Simulation summary

## ordered Mg0.5Hg0.5S (space group Cm)
MACE-MPA-0 (machine-learned potential) results
remark: without LO-TO splitting
highest zone-center phonon: 313 cm⁻¹

## (0001)-oriented Mg4In3 surface (space group P6_3/m), 13.2 Å slab
PET-OMat-S (machine-learned potential) results
surface energy: 0.37 J/m²

## ordered In0.625Ga0.375Te (space group I4/mmm), neutral gallium vacancy (site 2 of 2), 32-atom supercell, elemental reference states
DFT-LDA results
remark: doubtful: it includes the strain energy of another functional's geometry
formation energy: 0.45 eV

## LaMnFeSi2 (space group I-4m2), neutral iron vacancy, 25-atom supercell, elemental reference states
DFT (r2SCAN) results
remark: doubtful: the cell may not be fully relaxed
formation energy: 0.68 eV

## Ru4Ir4Co (space group I4/mmm), neutral antisite cobalt on the ruthenium sublattice, 27-atom supercell, elemental reference states
DFT (PBEsol) results
formation energy: 0.20 eV

## Ru6GaGe (space group P-6m2)
PET-OMAD-S (machine-learned potential) results
remark: doubtful: the cell is unstable against strain in DFT
bulk modulus: 276 GPa

## ordered Cu3In0.5Ga0.5 (space group P-6m2), neutral antisite indium on the copper sublattice (site 1 of 2), 24-atom supercell, elemental reference states
DFT (r2SCAN) results
formation energy: 0.91 eV

## (11-20)-oriented KLi2AcBi2 surface (space group P-3m1), 7.3 Å slab
DFT (r2SCAN) results
electron affinity: 2.72 eV

## CrIn2SbO8 (space group Cmmm), substitutional fluorine impurity at the oxygen site (next to 1 Cr), 1 of 16 replaced
r2SCAN+rVV10 results
net spin moment of the cell: 3 μB
largest spin moment on one atom: 1.652 μB

## (010)-oriented Hf2ZrCoCu2Al3 surface (space group Amm2), 16.7 Å slab
hybrid DFT (HSE06) results
computed band gap: 0.00 eV

## IrPtGe (space group F-43m), neutral antisite germanium on the platinum sublattice, 24-atom supercell, elemental reference states
DFT (PBEsol) results
remark: doubtful
formation energy: 1.59 eV

## HfTi4C2N3 (space group R3m), Sn substituting for Ti (site 3 of 4), 1 in 16
rev-vdW-DF2 results
density of states within about 0.4 eV of the Fermi level: 0.339 states/eV per atom

## (110)-oriented Fe4ZnGa surface (space group C2/m), 10.5 Å slab
DFT (PBEsol) results
magnetic moment: 1.56 μB per atom

## (010)-oriented β-NaGaO2 surface, 10.8 Å slab
hybrid DFT (HSE06) results
electron affinity: 2.74 eV

## VW3CN3 (space group P3m1)
mBEEF results
remark: doubtful: it includes the strain energy of another functional's geometry
formation energy: -0.28 eV per atom

## (101)-oriented NbRh surface (space group P4/mmm), 9.1 Å slab
TM results
remark: doubtful: it includes the strain energy of another functional's geometry
surface energy: 2.70 J/m²

## (001)-oriented SrZn surface (space group Pnma), 12.4 Å slab
hybrid DFT (HSE06) results
remark: doubtful
density of states within about 0.2 eV of the Fermi level: 0.676 states/eV per atom

## Pb6STe5 (space group P-1), neutral interstitial copper atom, 24 atoms per supercell
DFT-LDA results
computed widest gap near the Fermi level: 0.566 eV
computed gap between filled and empty levels: 0.000 eV

## Hf3Rh4In (space group R-3m), neutral hafnium vacancy (8-fold site), 32 atoms per supercell
PBEsol+DMFT results
largest lasting moment of a d shell in the paramagnet: 0.113 μB
largest instantaneous moment of a d shell: 1.233 μB

## NiZnGeO4 (space group Cmcm), S substituting for O (2-fold site), 1 in 16
TM results
remark: not the ground state
net spin moment of the cell: 8 μB
largest spin moment on one atom: 1.662 μB

## V2Au3 (space group P4/nmm), substitutional palladium impurity at the gold site (site 2 of 3), 1 of 24 replaced
DFT (r2SCAN) results
remark: not the ground state; doubtful: the cells may be in different spin or electronic states, so their differences needn't come from the stated change
substitution energy: -1.00 eV

## Zr3Ti3GeSi2 (space group P31m)
DFT (r2SCAN) results
density of states within about 0.4 eV of the Fermi level: 0.678 states/eV per atom

## B8 AlAs, substitutional sodium impurity at the aluminum site, 6.25% Na substitution
DFT (r2SCAN) results
density of states within about 0.4 eV of the Fermi level: 0.311 states/eV per atom

## MgSnZn2O4 (space group Cm), substitutional cadmium impurity at the zinc site (site 2 of 2), 1 of 8 replaced
DFT (PBEsol) results
lattice constant a: 11.90 Å
lattice constant b: 3.377 Å
lattice constant c: 5.629 Å
mean distance from the doped site to its 4 nearest neighbours: 2.242 Å
change in volume per atom: 1.071 %